DFT results

Q: What does DFT-r2SCAN give for magnesium monoxide in Fm-3m (sheared along [001] on (110), cell otherwise free to relax)?
A: The interatomic distance of the most elongated Mg-O neighbor pair at 0% applied shear strain is 2.098 angstrom, the interatomic distance of the most elongated Mg-O neighbor pair at 1.4% applied shear strain is 2.098 angstrom, the interatomic distance of the most elongated Mg-O neighbor pair at 3.5% applied shear strain is 2.098 angstrom, the interatomic distance of the most elongated Mg-O neighbor pair at 7% applied shear strain is 2.101 angstrom, the interatomic distance of the most elongated Mg-O neighbor pair at 10.5% applied shear strain is 2.106 angstrom and the interatomic distance of the most elongated Mg-O neighbor pair at 14% applied shear strain is 2.113 angstrom.